Simulation summary

## CaMgGeO$_{4}$ olivine
r2SCAN results
Fröhlich polaron constant α of conduction electrons: 1.87
conduction-band polaron binding energy: 137 meV
polaron effective mass m*$_{p}$ (electron): 0.62 m_e
average LO phonon energy: 71 meV

## AgGa$_{5}$S$_{8}$ (space group P$\bar{4}$2m)
r2SCAN results
Fröhlich polaron constant α of conduction electrons: 0.655
conduction-band polaron binding energy: 23 meV
polaron effective mass m*$_{p}$ (electron): 0.28 m_e
hole–LO-phonon Fröhlich coupling α$_{h}$: 1.86
binding energy E$_{pol}$ of a hole polaron: 66 meV
polaron-renormalized hole effective mass: 2.8 m_e

## MgZnSe$_{2}$ (space group Cm)
r2SCAN+rVV10 and r2SCAN results
Fröhlich polaron constant α of conduction electrons: 0.543
conduction-band polaron binding energy: 19 meV
polaron effective mass m*$_{p}$ (electron): 0.19 m_e
hole–LO-phonon Fröhlich coupling α$_{h}$: 1.30
binding energy E$_{pol}$ of a hole polaron: 47 meV
polaron-renormalized hole effective mass: 1.2 m_e

## MgGa$_{2}$GeO$_{6}$ (space group C2/c)
r2SCAN results
Fröhlich polaron constant α of conduction electrons: 1.93
conduction-band polaron binding energy: 122 meV
polaron effective mass m*$_{p}$ (electron): 0.51 m_e
average LO phonon energy: 61 meV